Formula	Case	Theory	Remark	Result
4H-carborundum	F-vacancy pair ($\mathrm{F_{i}}$–$\mathrm{Vac_{Si}}$), 4H, q = -3, Cs symmetry	RPBE at r2SCAN's lattice	-	bond length F-C (at the defect) 1.421 Å
Me-amd-covered Al-terminated Ni$_2$Al$_3$(10$\bar{1}$1) surface	1.93 nm² cell, Me-amd: N,N'-dimethylacetamidinate	optB88-vdW//rev-vdW-DF2	not checked against measurements	mean formation energy per adsorbate (3.6 per nm², against CH4(g), NH3(g) and H2(g)) 2.17 eV
C adatom over second-layer C, dangling bond backed by three Si, near the nitrogen-treated SiO$_2$ interface on polar 4H-SiC	0.5 Å into the amorphous SiO2 from interface 1, the Si face, (0001), of 4H-SiC against nitrided SiO2, total charge +1, reaction: C-H → bare C + H in a nearby bond	HISS	one path at one site in one model; the bonds that change differ from those named; an end point may not be fully relaxed; the path dips below its end; the same calculation in HSE06 missed its lab check	reaction energy (final less initial state) 2.16 eV
Au on Si's site with added H near the interface of Si4O5N2 on Si(001)	3.4 Å into the Si from interface 1	TASK	one site in one model; not checked against measurements	transition level above valence band of Si (0/-1) 0.59 eV
SiH$_3$CH$_3$_ad on the Si-terminated (112) facet of tetragonal MoSi$_2$ in the presence of 16.9 preadsorbed silicon atoms per nm²	slab area 1.24 × 10⁻¹⁴ cm² per cell	RPBE//rev-vdW-DF2	the same calculation in rev-vdW-DF2 missed its lab check on clean surfaces; the surface itself rearranges; the layer rearranges into a lower form than its reference; the layer has a lower arrangement that the search missed	adsorption energy (negative if bound) 0.20 eV; change in adsorption energy from the clean surface (positive if weaker) 0.06 eV
OSi2≡Si• centre near the SiO$_2$ interface on Si(001) (model 3)	0.7 Å into the Si from interface 2, total charge -1, reaction: Si-H → bare Si + H in a nearby bond	hybrid DFT (HSE06)	one path at one site in one model; more than one step, with one saddle converged; this method missed its lab check	energy of the transition state relative to the neutral passivated site alone and an electron at the conduction edge of Si 3.17 eV
subsurface interstitial B under the Al-terminated Al3Ti(110) surface	1.4 B atoms/nm², most stable site 2.15 to 5 Å deep	rev-vdW-DF2	this method missed its lab check on pure metals	absorption energy (B taken from gaseous BH3 minus 3/2 H2, negative if exothermic) -0.25 eV; energy relative to B on the surface -0.51 eV
Os-doped 2H-MoS$_2$ (P63/mmc) with 4.17% of Mo sites substituted (7.7×10²⁰ cm⁻³)	bulk layered crystal, periodic neutral dopants, undoped r2SCAN+rVV10 lattice, site symmetry mm2, no SOC	LAK on r2SCAN+rVV10 geometries	not checked against measurements	shift of the valence band edge on doping (aligned at the host's cores) -0.078 eV; spectral weight kept by the valence band edge 85 %; share of the valence band edge on Os 7.4 %; shift of the conduction band edge on doping (aligned at the host's cores) -0.023 eV; spectral weight kept by the conduction band edge 71 %; share of the conduction band edge on Os 1.3 %